Computed values

Task: estimate the rev-vdW-DF2 result for adsorbed BCl3 on Mo(111) (remark: this method missed its lab check on binding energies).
Answer: harmonic free energy of adsorption at 10 Pa (200 °C) -1.38 eV, harmonic free energy of adsorption at 10 Pa (300 °C) -1.14 eV and harmonic free energy of adsorption at 10 Pa (400 °C) -0.90 eV

Task: estimate the r2SCAN+rVV10//rev-vdW-DF2 result for SiBr3Cl on Si-terminated TiSi(210) (b < c < a setting) (remark: the same calculation in rev-vdW-DF2 missed its lab check on binding energies).
Answer: harmonic free energy of adsorption at 10 Pa (200 °C) 0.56 eV, harmonic free energy of adsorption at 10 Pa (300 °C) 0.82 eV and harmonic free energy of adsorption at 10 Pa (400 °C) 1.08 eV

Task: estimate the r2SCAN+rVV10//rev-vdW-DF2 result for chd adsorbed on Si/Ti-terminated C54-TiSi2(131) (axes a < b < c) (chd: 1,3-cyclohexadiene) (remark: the same calculation in rev-vdW-DF2 missed its lab check on binding energies).
Answer: harmonic free energy of adsorption at 10 Pa (200 °C) -0.60 eV, harmonic free energy of adsorption at 10 Pa (300 °C) -0.32 eV and harmonic free energy of adsorption at 10 Pa (400 °C) -0.04 eV

Q: What does optB88-vdW//rev-vdW-DF2 give for HMe-amd adsorbed on Al/Co-terminated CoAl(110) (HMe-amd: N,N'-dimethylacetamidine) (remark: the same calculation in rev-vdW-DF2 missed its lab check on binding energies)?
A: The harmonic free energy of adsorption at 10 Pa (200 °C) is -0.21 eV, the harmonic free energy of adsorption at 10 Pa (300 °C) is 0.12 eV and the harmonic free energy of adsorption at 10 Pa (400 °C) is 0.44 eV.

Task: estimate the r2SCAN+rVV10//rev-vdW-DF2 result for SiCl3I on Si-terminated tetragonal MoSi2(112) (remark: the same calculation in rev-vdW-DF2 missed its lab check on binding energies).
Answer: harmonic free energy of adsorption at 10 Pa (200 °C) 0.75 eV, harmonic free energy of adsorption at 10 Pa (300 °C) 1.00 eV and harmonic free energy of adsorption at 10 Pa (400 °C) 1.25 eV

Task: estimate the optB88-vdW//rev-vdW-DF2 result for adsorbed CH2CO on Ru(0001) (remark: the same calculation in rev-vdW-DF2 missed its lab check on binding energies).
Answer: harmonic free energy of adsorption at 10 Pa (200 °C) -0.66 eV, harmonic free energy of adsorption at 10 Pa (300 °C) -0.39 eV and harmonic free energy of adsorption at 10 Pa (400 °C) -0.12 eV

Q: What does optB88-vdW//rev-vdW-DF2 give for Mo(C6H6)2 surface species on a Mo3Si(110) slab with silicon termination (remark: the same calculation in rev-vdW-DF2 missed its lab check on binding energies)?
A: The harmonic free energy of adsorption at 10 Pa (200 °C) is 0.16 eV, the harmonic free energy of adsorption at 10 Pa (300 °C) is 0.41 eV and the harmonic free energy of adsorption at 10 Pa (400 °C) is 0.65 eV.

Q: What does rev-vdW-DF2 give for the Mo2N(001) slab (β phase, Mo/N termination) with MoO2Br2 adsorbed (remark: this method missed its lab check on binding energies)?
A: The harmonic free energy of adsorption at 10 Pa (200 °C) is -4.01 eV, the harmonic free energy of adsorption at 10 Pa (300 °C) is -3.71 eV and the harmonic free energy of adsorption at 10 Pa (400 °C) is -3.41 eV.

Task: estimate the optB88-vdW//rev-vdW-DF2 result for Al(CH3CH(CH2)CH3)2(hfac) adsorbed on Al-terminated θ-CuAl2(001) (hfac: hexafluoroacetylacetonate) (remark: the same calculation in rev-vdW-DF2 missed its lab check on binding energies).
Answer: harmonic free energy of adsorption at 10 Pa (200 °C) -1.39 eV, harmonic free energy of adsorption at 10 Pa (300 °C) -1.05 eV and harmonic free energy of adsorption at 10 Pa (400 °C) -0.72 eV

Task: estimate the r2SCAN+rVV10//rev-vdW-DF2 result for adsorbed BH2Cl on Rh(111) (remark: the same calculation in rev-vdW-DF2 missed its lab check on binding energies; some starts fell apart, so it may be short-lived; the slab's lower magnetic state isn't used).
Answer: harmonic free energy of adsorption at 10 Pa (200 °C) -1.51 eV, harmonic free energy of adsorption at 10 Pa (300 °C) -1.26 eV and harmonic free energy of adsorption at 10 Pa (400 °C) -1.01 eV

Task: estimate the r2SCAN+rVV10//rev-vdW-DF2 result for N2 adsorbed on Al-terminated Al3Ti(110) (remark: the same calculation in rev-vdW-DF2 missed its lab check on binding energies).
Answer: harmonic free energy of adsorption at 10 Pa (200 °C) 0.52 eV, harmonic free energy of adsorption at 10 Pa (300 °C) 0.78 eV and harmonic free energy of adsorption at 10 Pa (400 °C) 1.03 eV

Q: What does optB88-vdW//rev-vdW-DF2 give for adsorbed CH3NH2 on Cu(111) (remark: the same calculation in rev-vdW-DF2 missed its lab check on binding energies)?
A: The harmonic free energy of adsorption at 10 Pa (200 °C) is 0.36 eV, the harmonic free energy of adsorption at 10 Pa (300 °C) is 0.60 eV and the harmonic free energy of adsorption at 10 Pa (400 °C) is 0.83 eV.